Computed values

hybrid DFT (HSE06) gives a vacancy of Be next to a vacancy of Be in wurtzite BeO in P63mc (in its lowest form at each charge) (remark: not checked against measurements) a relaxation volume ΔV_rel of the 0 charge state of 5.0 Å3, a rate of change of formation energy with (001) in-plane biaxial tensile strain at charge 0 of -102 meV/%, a strain derivative of the defect formation energy for uniaxial stress along [100] (tensile strain positive), charge state 0, minimum over defect orientations of -76 meV/% and a strain sensitivity of the defect formation energy under [100] uniaxial tensile stress, signed maximum over orientations (q = 0) of 26 meV/%. rev-vdW-DF2 gives an ordered monolayer of the thiol C10H5F17S (R-SH → RS* + ½ H2, R = 1H,1H,2H,2H-perfluorodecyl) on bare tetragonal W2N(001), of the β-Mo2N type (2.18 molecules per nm², 2 per cell) (remark: not checked against measurements; the uncoated surface has a lower, rebuilt form) an average reaction energy per adsorbate (uncoated surface and gas as reference, negative = favourable) of -2.85 eV and a monolayer formation energy per unit area from the uncoated surface and the gas (negative if favourable) of -6.2 eV/nm².